formula & system & method & remark & result \\
\hline
tetragonal Hf0.5Zr0.5O2 in P42/nmc with non-compensating O vacancies at 1.56% of the O sites & lattice-matched to the polar phase's (001) plane under 0% biaxial strain, own minimum-energy orientation, cation disorder from a single Hf16Zr16O63 SQS & r2SCAN & the same calculation in r2SCAN+rVV10 missed its lab check & energy difference from the polar Pca2_1 film, E − E_film(Pca2_1) 57.5 meV per formula unit \\
first transition state in the aqueous cleavage of the Si-O bond of Si(OH)3-OSO2OH (a cluster model of SiO2 in sulfuric acid) by OH⁻ with N(CH3)4⁺ & 3 further explicit waters, etchant at 1 mol/L, its parts already together, associative path; at this point: Si-O forms & ωB97M-V/SMD//B3LYP-D4 & - & WBI(Si–O_leaving) 0.58; IAO-derived charge of the silicon center 1.89 e; q_IAO(leaving O) -0.95 e; WBI(Si–O, forming) 0.21 \\